Simulation summary

Compound; Symmetry; Method; Remark; Mean atomic volume [Å3/atom]
Ba₂GaSe; Cmcm, orthorhombic; PET-OMAD-S (machine-learned potential); -; 36
InGaAl₄Sb₂As₄; Cm, monoclinic; DFT-r2SCAN; -; 26
Hf₂GaN; R3m, rhombohedral; PET-MAD-S 1.6 (machine-learned potential); -; 16
NbMoSe₄; Cm, monoclinic; r2SCAN+D3(BJ); -; 21
Li₃Al₂GaS₆; Cm, monoclinic; DFT-PBEsol; -; 17
CdZnHg₂STe₃; Amm2, orthorhombic; BEEF-vdW; -; 33
InGa2S4; Pm; r2SCAN+D3(BJ); -; 20
monoclinic cobalt monogermanide; -; DFT-PBEsol; -; 13
Al₂Si₂O₇; C2/m, monoclinic; DFT-PBEsol; -; 10
Ba₄SeSTe₂; Pmm2, orthorhombic; SCAN; -; 39
HfZr₂S₆; P3̄1m, trigonal; HSE06+D3; -; 23
V₂Rh₃Pt; Cmmm, orthorhombic; DFT-r2SCAN; -; 14
YScGa; Pnma; DFT-r2SCAN; -; 24
HfTi₇Ta₄Fe₄; C2/m, monoclinic; DFT-PBEsol; doubtful: it relaxed to a cell whose proportions differ from the given one's by over 8%; 15
Ti2NbGe6; C222; DFT-PBEsol; -; 16
AlGaGeO₅; Cmc2₁, orthorhombic; DFT-r2SCAN; -; 10
InGaPAs; P222₁, orthorhombic; DFT-r2SCAN; -; 24
NiWP₂; P6₃/mmc, hexagonal; DFT-r2SCAN; -; 13
NaLiReI₆; P312, trigonal; r2SCAN+rVV10; not the ground state; 35
MnReIr₈; P4/m, tetragonal; MACE-MPA-0 (machine-learned potential); -; 14
Li3CeSb2; P-3m1; DFT-r2SCAN; -; 23
Co₂Rh₃PtNi₂; Cm, monoclinic; DFT-PBEsol; -; 12
HgGaSbTe; R3m, rhombohedral; r2SCAN+D3(BJ); -; 31
CrMnO2F2; Cmmm; rVV10; -; 11
Tl4Cr2F2I5Cl; C2/m; DFT-PBEsol; -; 28
Cs₄ZnCd₃As₄; I4̄2m, tetragonal; DFT-PBEsol; -; 30
VRu₃Ge₂; P4/mmm, tetragonal; PET-OMat-S (machine-learned potential); -; 14
Fe3Co2Pt4Ni; Pmm2; DFT-PBEsol; -; 13
Cs3BAs2; C2/c; DFT-r2SCAN; -; 40
Ag₂CdGeSeTe₃; Ama2, orthorhombic; PET-OMat-S (machine-learned potential); -; 32
Sc₃Hf₂N₄; C2/m, monoclinic; PET-OMAD-S (machine-learned potential); -; 13
Bi₄Sb₂S₂Te₇; P1, triclinic; PET-OMat-S+D3(BJ) (machine-learned potential); -; 31